| Formula | Space group | System | Theory | Remark | Harmonic frequency [cm⁻¹] |
|---|---|---|---|---|---|
| InGaZnO4 | P2/m | Al on Ga's site next to a vacancy of O, Ga and Zn ordered in rows, charge +2, C1 symmetry, local vibrational mode: the highest of 4, mainly a stretch of O-Al | PBEsol at r2SCAN's lattice | its lab check passed, but had no case like this; the structure may be metastable in r2SCAN | 770 |